| Crystal | Space group | Theory | Remark | Highest-frequency Γ mode without LO–TO splitting [cm-1] |
|---|---|---|---|---|
| Ba3Ir(CN)3 | P63/m, #176 | r2SCAN meta-GGA | without LO-TO splitting | 1780 |